Calculated properties

* adsorbed ZrCl4 on Ge(111):Cl with every surface Ge site bearing one Cl, coverage 0.80 per nm², intact: ωB97M-V//r2SCAN+rVV10 (remark: not checked against measurements) E_slab+ads − E_slab − E_ads,free -0.37 eV
* pristine Ru(0001) slab, band of the symmetric Ru-C stretch of CH3 bonded to three Ru (one mode per cell) at the reacting site after the step AlMe2(OiPr) → AlMe(OiPr)* + Me*, 1.0 nm² cell: DFT (PBEsol) (remark: such values missed their lab check in r2SCAN+rVV10; the product may have lower forms) harmonic vibrational wavenumber ν̃ 428 cm^-1
* amorphous In2O3, In atom (bonded to 4 O; 2.94 Å from the defect) at interstitial H (charge +1; as a hydroxyl; nearest metals In at 2.4 Å, In at 2.7 Å, In at 2.8 Å, In at 2.9 Å and In at 3.7 Å): r2SCAN meta-GGA (remark: not checked against measurements; a learned potential made the glass; without the cell's charged background, about 0.2 eV higher per unit of positive charge; with the core hole its sign may differ) In 1s binding energy shift without final-state effects, relative to the In average in the defect-free film 0.49 eV, defect-induced initial-state shift in the In 1s binding energy of the same atom 0.15 eV
* the reaction MoHCp(CO)3* → MoHCp(CO)2* + CO* on Mo(110) precovered with 11.4 O per nm², 1.75 nm² cell: r2SCAN+rVV10//rev-vdW-DF2 (remark: the same calculation in rev-vdW-DF2 missed its lab check on clean surfaces' barriers; the layer has a lower arrangement that the search missed) transition-state level on the energy profile, with the gas-phase reactant as zero -2.91 eV, coverage-induced shift of the transition-state energy from its clean-surface value, both relative to the gas phase 3.06 eV
* regular silicon-silicon bond near the interface of SiO2 on Si0.75Ge0.25(001) biaxially strained to match silicon, 1.5 Å into the Si0.75Ge0.25 from interface 1, total charge 0, reaction: Si-Si + H2O → Si-OH + H-Si: RPBE (remark: one path at one site in one model; not checked against measurements) total-energy change from initial to final state 0.17 eV
* Ti (space group P63/mmc), Zn on Ti's site: optB86b-vdW on r2SCAN geometries (remark: not checked against measurements) heat of solution of Zn from bulk zinc -0.31 eV
* NbN (space group P-6m2), O_i diffusion, in the fastest direction, along [001], under 1 bar of O2, as if the solution stayed dilute and no compound formed: r2SCAN+rVV10 + harmonic transition-state theory on rescaled r2SCAN geometries and vibrations (remark: not checked against measurements; a lower path may have been missed) log₁₀ of the permeability Φ (atoms m⁻¹ s⁻¹) at 100 °C -29.5, log₁₀ of the permeability Φ (atoms m⁻¹ s⁻¹) at 400 °C -8.5, log₁₀ of the permeability Φ (atoms m⁻¹ s⁻¹) at 800 °C 1.3
* the reactant complex of the gas-phase oxidative addition Rh(Me-amd)(CO) + HF → RhH(Me-amd)F(CO), singlet; Me-amd: N,N'-dimethylacetamidinate: PW6B95-D3(BJ)//ωB97X-D3(BJ) (remark: not checked against measurements) ΔH(298 K) relative to separated reactants -36.7 kJ mol⁻¹
* alpha-Al2O3 (space group R-3c), Ca on Al's site next to Cl on O's site, charge +1, spin 1/2, about C1 symmetry, nucleus: Al with 6 O at 1.80 to 2.04 Å, 2.01 Å from the atom with the most spin: HSE06 hybrid DFT e²qQ/h of ²⁷Al 5.54 MHz, asymmetry parameter η 0.33, N↑ − N↓ in the atom's Voronoi cell -0.007 electrons, Ns↑ − Ns↓ in the atom's PAW sphere -0.002 electrons, spin-up minus spin-down p occupation in the atom's PAW sphere -0.003 electrons, integrated d spin density inside the atomic PAW sphere -0.002 electrons
* a regular Hf-O bond near the interface of orthorhombic HfO2(100) on amorphous SiO2, 0.6 Å into the orthorhombic HfO2 from interface 1, total charge 0, reaction: Hf-O + HF → Hf-F + H-O: HSE06 hybrid DFT (remark: one path at one site in one model; not checked against measurements) relative energy of the initial state (zero: separated neutral site and HF gas molecule) -0.25 eV, relative energy of the transition state (zero: separated neutral site and HF gas molecule) 0.13 eV, energy of the final state with respect to the neutral site plus free HF -0.41 eV
* Ge-O bond breaking by H2O in the water-solvated Ge(OH)3-OGe(OH)3 cluster model of GeO2, 1 further explicit water, in pure water, associative path: r2SCAN-D4/SMD//B3LYP-D4 (remark: this method missed its lab check; in ωB97M-V/SMD it lies below a neighboring minimum, so is no barrier from that side) first transition-state free energy referenced to the reactants at infinite separation (germanium–oxygen bond formation, 25 °C) 25.0 kJ mol⁻¹
* scandium-doped rocksalt ZnO, dopant site fraction 12.5%, compensating cation-vacancy site fraction 6.25%, stress-free, one quasi-random Zn39Sc6O48 cell: HSE06 on r2SCAN+rVV10 geometries (remark: the same calculation in r2SCAN+rVV10 missed its lab check) energy relative to the wurtzite phase 107.7 meV per formula unit
* NbSi2 (space group P6222), interstitial P, most stable site, P next to 4 Si and 4 Nb, P taken from PH3 with release of H2: PBEsol on rescaled r2SCAN geometries (remark: not checked against measurements) energy of solution ΔE_sol (ZPE not included) 2.89 eV, solution energy E_sol with r²SCAN ZPE 2.72 eV
* Hf0.5Zr0.5O2 (orthorhombic) between two W(001) contacts, Hf atom (bonded to 1 H at 2.04 Å and 6 O at 2.06 to 2.26 Å; bonded to the added H; 2.9 Å into the orthorhombic Hf0.5Zr0.5O2 from the electrode's outer plane that the polarization points towards) at interstitial H (1.4 Å outside the electrode's outer plane that the polarization points towards) in a stack: r2SCAN ΔSCF (remark: atoms' shifts narrowly missed their lab check; one small model of the interface; without the defect, a final state screened by an electron from the metal, up to 1 eV under the poorly screened one; a final state screened by an electron from the metal, up to 1 eV under the poorly screened one; the frozen core made Hf's shifts 21% too large in test molecules) change in the same atom's Hf 4f binding energy on introducing the defect 0.14 eV
* gaseous Zr(OMe)4(NHMe2), name: (dimethylamine)tetramethoxozirconium: B2GP-PLYP-D3(BJ)//ωB97X-D3(BJ) (remark: not checked against measurements) vertical ionization energy 9.05 eV
* thermal ALD of NiAl on Al/Ni-terminated NiAl(110) from Ni(tmeda)Cl2, then Al(CH3CH(CH2)CH3)3, doses: 10 Pa for 2 s then 100 Pa for 10 s, with 5 s purges, tmeda: tetramethylethylenediamine: a mean-field microkinetic model on RPBE//rev-vdW-DF2 (worse than guessing on published processes) (remark: this model missed its lab check; the model has no sink for the precursor's carbon, so any that stays limits growth; the precursor may be bound too weakly, as this method favours another spin; no growth of NiAl, with solid C favoured; that may be false, as this functional puts deposition too far uphill) net growth per cycle of aluminum at a deposition temperature of 300 °C -0.0073 atoms/nm², net growth per cycle of nickel at a deposition temperature of 300 °C 0.011 atoms/nm²